An isolated Fe impurity in YZrRu2 in P4/mmm, no. 123 was studied in GGA-PBEsol, where its E_sol(Fe_Ru) equals 0.76 eV, its enthalpy of solution of Fe substituting for Ru at the solubility limit equals 0.76 eV and its ΔV per Fe-for-Ru substitution equals -2.4 Å^3.